{"formula": "Ti3MoRu3Co", "sg": "P4mm, tetragonal", "case": "+3% biaxial strain in the (100) plane", "xc": "TM", "near-Fermi-level density of states (DOS, window half-width ≈ 0.2 eV) [states/eV per atom]": 0.524, "DOS spin polarization near EF [%]": -4.01, "largest single-site spin moment (m_max) [μ_B]": 1.455}
{"formula": "AgTeS2", "sg": "Pmn21, orthorhombic", "case": "at 1 GPa", "xc": "r2SCAN+D3(BJ)-ATM", "computed energy band gap [eV]": 0.00}
{"formula": "Ni3AgSn2Sb", "sg": "Cm, monoclinic", "case": "-3% biaxial strain in the (100) plane", "xc": "DFT (PBEsol)", "atomic volume [Å³/atom]": 16.6}
{"formula": "CdSnZn2Te4", "sg": "I-4", "case": "+0.75% biaxial strain in the (001) plane", "xc": "DFT (PBEsol)", "atomic volume [Å³/atom]": 33.3}
{"formula": "ordered Ti0.75Zr0.25C", "sg": "Cmmm, orthorhombic", "case": "on the lattice of Ti3VC4", "xc": "hybrid DFT (HSE06)", "near-Fermi-level density of states (DOS, window half-width ≈ 0.2 eV) [states/eV per atom]": 0.089}
{"formula": "Cs2PbHgCl6", "sg": "Fm-3m, cubic", "xc": "MS2", "remark": "doubtful: it includes the strain energy of another functional's geometry", "formation enthalpy [eV/atom]": -1.43}
{"formula": "In2AlGaP2As2", "sg": "P1, triclinic", "xc": "WC", "remark": "doubtful: it includes the strain energy of another functional's geometry", "formation enthalpy [eV/atom]": -0.30}
{"formula": "ordered Hg0.4Cd0.6Te", "sg": "R3m, rhombohedral", "xc": "vdW-DF3-opt1", "computed energy band gap [eV]": 0.00}